First-principles data

- antipolar orthorhombic (Pbca) HfO2 with Y on 12.5% of the cation sites and Ta on 12.5% of the cation sites, stress-free, one quasi-random Hf24Y4Ta4O64 cell: HSE06 on r2SCAN+rVV10 geometries (remark: not checked against measurements) calculated bandgap (counting any defect levels) 5.11 eV
- Ba-doped tetragonal (P42/nmc) Hf0.5Zr0.5O2 with Ba on 3.12% of cation sites and compensating vacancies on 1.56% of O sites, stress-free, one quasi-random Zr16Hf15BaO63 cell: DFT (PBEsol) (remark: not checked against measurements; the tetragonal cell is distorted, and is tetragonal only on average) calculated bandgap (counting any defect levels) 3.93 eV
- tetragonal (P42/nmc) HfO2 with Mg on 3.12% of the cation sites and compensating vacancies on 1.56% of the O sites, clamped to the polar phase's (001) plane at -1% biaxial strain, in its own lowest orientation, one quasi-random Hf31MgO63 cell: r2SCAN meta-GGA (remark: not checked against measurements; the tetragonal cell is distorted, and is tetragonal only on average) calculated bandgap (counting any defect levels) 4.88 eV
- heterostructure of monolayer MoS2 on polar monolayer α-In2Se3, √7×√7 on 2×2 cells, rotated by 19°, the polar layer strained to fit, the polar layer's dipole towards MoS2, which lies on its fourfold side: HSE06 on r2SCAN+rVV10 geometries (remark: not checked against measurements) calculated bandgap 1.44 eV
- polar orthorhombic (Pca21) Hf0.5Zr0.5O2 with Al on 3.12% of the cation sites and F on 1.56% of the anion sites, stress-free, one quasi-random Zr16Hf15AlO63F cell: HSE06 on r2SCAN+rVV10 geometries (remark: not checked against measurements) calculated bandgap (counting any defect levels) 5.74 eV
- tetragonal (P42/nmc) ZrO2 doped with 6.25 at.% Ge (cation basis), clamped to the polar phase's (001) plane at +2% biaxial strain, in its own lowest orientation, one quasi-random Zr30Ge2O64 cell: HSE06 on r2SCAN+rVV10 geometries (remark: not checked against measurements; the tetragonal cell is distorted, and is tetragonal only on average) calculated bandgap (counting any defect levels) 5.72 eV
- tetragonal (P42/nmc) ZrO2, clamped to the polar phase's (001) plane at +2% biaxial strain, in its own lowest orientation: HSE06 on r2SCAN+rVV10 geometries (remark: not checked against measurements; the tetragonal cell is distorted, and is tetragonal only on average) calculated bandgap 5.72 eV
- wurtzite GaN doped with 33.3% In on the cation sites, (0001) film at -1% biaxial strain, one quasi-random Ga32In16N48 cell: HSE06 on r2SCAN+rVV10 geometries (remark: this method missed its lab check) calculated bandgap (counting any defect levels) 2.14 eV
- wurtzite AlN with Ca on 16.7% of the cation sites and Zr on 16.7% of the cation sites, (0001) film at +1% biaxial strain, one quasi-random Al32Ca8Zr8N48 cell: DFT (PBEsol) (remark: the same calculation in HSE06 missed its lab check) calculated bandgap (counting any defect levels) 1.54 eV
- P21/c HfO2 with 6.25% of the cations replaced by Ca, charge-balanced by O vacancies at 3.12% site concentration, clamped to the polar phase's (001) plane at 0% biaxial strain, in its own lowest orientation, one quasi-random Hf30Ca2O62 cell: r2SCAN meta-GGA (remark: not checked against measurements) calculated bandgap (counting any defect levels) 4.06 eV
- Mg and V co-doped wurtzite AlN (16.7% and 8.33% of cation sites, respectively), stress-free, one quasi-random Al36Mg8V4N48 cell: HSE06 on r2SCAN+rVV10 geometries (remark: this method missed its lab check) calculated bandgap (counting any defect levels) 1.98 eV
- t-phase (P42/nmc) ZrO2 with La and Y dopants on 6.25% and 6.25% of the cation sites and compensating vacancies on 3.12% of the O sublattice, stress-free, one quasi-random Zr28La2Y2O62 cell: DFT (PBEsol) (remark: not checked against measurements) calculated bandgap (counting any defect levels) 3.89 eV